| compound | space group | case | theory | remark | result |
|---|---|---|---|---|---|
| Ti4MnRh3 | P4/mmm | (110) surface, 8.4 Å film | PBEsol | - | N(E) within ~0.2 eV of EF 0.929 states/eV per atom |
| vanadium(III) chloride (VCl3) | C2/m, monoclinic | - | LDA | - | N(E) within ~0.2 eV of EF 0.980 states/eV per atom; spin polarization near the Fermi level 100 %; maximum local spin moment 1.794 μB |
| SnFe2U2 | P4/mbm, tetragonal | (100) surface, 3.6 Å thick film | PBEsol | doubtful | N(E) within ~0.2 eV of EF 2.224 states/eV per atom; spin polarization near the Fermi level 62.53 % |
| VCo2NiSi5 | Imm2 | (100) surface, 7.5 Å film | LDA | - | N(E) within ~0.2 eV of EF 0.405 states/eV per atom |
| AlSr2O4 | I4/mmm, tetragonal | (001) surface, 6.2 Å thick film | r2SCAN | - | N(E) within ~0.2 eV of EF 1.079 states/eV per atom |
| Sn5Se6 | C2/m, monoclinic | (010) surface, 18.4 Å thick film | LDA | - | N(E) within ~0.2 eV of EF 0.272 states/eV per atom |
| RhSrGe3 | I4mm, tetragonal | - | LDA | - | N(E) within ~0.2 eV of EF 0.362 states/eV per atom |
| NiPt2 | I4/mmm, tetragonal | (100) surface, 5.4 Å thick film | HSE06 | - | N(E) within ~0.2 eV of EF 0.342 states/eV per atom; spin polarization near the Fermi level 22.76 %; maximum local spin moment 1.454 μB |
| Y2GaSi2 | - | (100) film, about 8 Å thick (on the ordered crystal's own axes), with La for the outermost Y | HSE06 | - | N(E) within ~0.2 eV of EF 0.479 states/eV per atom |
| TaLaSi3 | - | (11-20)-oriented slab, with a thickness of about 9 Å, orientation given in the ordered crystal's own axes | HSE06 | - | N(E) within ~0.2 eV of EF 0.569 states/eV per atom |
| PtTi2 | I4/mmm, tetragonal | (100) surface, 7.8 Å thick film | rev-vdW-DF2 | - | N(E) within ~0.2 eV of EF 1.188 states/eV per atom |
| RuHf2 | P4/mmm, tetragonal | (110) surface, 6.8 Å thick film | r2SCAN | - | N(E) within ~0.2 eV of EF 0.775 states/eV per atom |
| Sc2TeSe | R-3m, rhombohedral | (11-20) surface, 13.8 Å thick film | r2SCAN | - | N(E) within ~0.2 eV of EF 0.613 states/eV per atom |
| Ir5MoV4 | P4/mmm, tetragonal | - | SCAN+rVV10 | - | N(E) within ~0.2 eV of EF 0.941 states/eV per atom |
| InIr2W | P4/mmm, tetragonal | (110) surface, 12.1 Å thick film | r2SCAN+SOC | - | N(E) within ~0.2 eV of EF 0.521 states/eV per atom |
| SrZn2Al2 | - | (100) film, about 8 Å thick (on the ordered crystal's own axes), with In for the outermost Al | OFR2 | doubtful | N(E) within ~0.2 eV of EF 0.555 states/eV per atom |
| Ru3Sc3BP2 | P-62m, hexagonal | (10-10) surface, 5.6 Å thick film | PBEsol | - | N(E) within ~0.2 eV of EF 0.644 states/eV per atom |
| Pd4SrSi2 | P42/mnm, tetragonal | (001) surface, 3.8 Å thick film | r2SCAN+SOC | doubtful | N(E) within ~0.2 eV of EF 0.648 states/eV per atom |
| NiPt6Mn2 | Fmmm, orthorhombic | (001) surface, 11.6 Å thick film | PBEsol | not the ground state | N(E) within ~0.2 eV of EF 1.078 states/eV per atom; spin polarization near the Fermi level 33.67 %; maximum local spin moment 3.837 μB |
| SnIn2Au6 | C2/m, monoclinic | - | HISS | - | N(E) within ~0.2 eV of EF 0.254 states/eV per atom |
| AuPdLaGe2 | - | (100)-oriented slab, about 9 Å thick, orientation given in the ordered crystal's axes, with cadmium in place of the outermost gold | PBEsol | doubtful | N(E) within ~0.2 eV of EF 0.518 states/eV per atom |
| NiPd2CoFe4 | P4mm, tetragonal | (110) surface, 9.4 Å thick film | r2SCAN | - | N(E) within ~0.2 eV of EF 0.614 states/eV per atom; spin polarization near the Fermi level -67.25 %; maximum local spin moment 3.372 μB |
| CuCaO2 | Cmmm, orthorhombic | - | optB86b-vdW | - | N(E) within ~0.2 eV of EF 0.233 states/eV per atom |
| In5Ag | - | (010)-oriented slab, around 13 angstroms thick, outermost indium swapped out for cadmium | MS0 | doubtful | N(E) within ~0.2 eV of EF 0.406 states/eV per atom |